{"compound": "La2ZnPtO6", "space_group": "C2/m, No. 12", "method": "DFT (r2SCAN)", "calculated VBM–CBM gap [eV]": 2.11}
{"compound": "Tl3Pb2UTe6", "space_group": "C2/m, No. 12", "method": "r2SCAN+rVV10", "DOS effective mass md* of the conduction band [m0]": 6.1, "effective density of states in the conduction band at room temperature [cm⁻³]": 3.8e+20, "separation between the lowest conduction band and the next one of the same spin [eV]": 0.04, "hole effective mass mp* [m0]": 1.4, "mdh* [m0]": 1.5, "effective density of states for holes at room temperature [cm⁻³]": 4.5e+19}